First-principles data

Sn2CuAu8 [Immm], neutral interstitial carbon (C_{i}), 33-atom cell, chemical potentials of the pure elements by r2SCAN => defect formation enthalpy ΔH_f 3.3 eV
MoW3Ta2N6 [Cm], neutral tantalum antisite on the tungsten site (TaW) (site 3 of 3), 36-atom cell, chemical potentials of the pure elements by r²SCAN+D3(BJ) (remark: doubtful: it includes the strain energy of another functional's geometry) => defect formation enthalpy ΔH_f -2.2 eV